According to r2SCAN on HSE06 geometries, a Si monovacancy in zinc-blende Si0.5Ge0.5 (an ordered alloy, charge -1, spin 3/2, about Td symmetry) has a net spin on all the Ge atoms of 1.98 electrons and a net spin on all the Si atoms of 1.02 electrons.